Simulation summary

Sc6YN7 (space group Immm, no. 71), O incorporated on the N sublattice (site 4 of 4), on 1 of 14 sublattice sites by r²SCAN → lattice constant a 3.213 angstrom, cell parameter along the b axis 4.567 angstrom, lattice constant c 22.55 angstrom, average distance from the dopant site to its 6 nearest neighbors 2.305 angstrom, atomic volume change ΔΩ/Ω0 -0.406 %